Crystal; Method; W_sep [J m⁻²]; Shortest interatomic distance across the interface [angstrom]; Interface dipole (ID) [eV]
hexagonal MoTe2(0001) grown on cubic ZnTe(100), lattice match 2; r2SCAN+rVV10; 0.286; 2.93; -0.533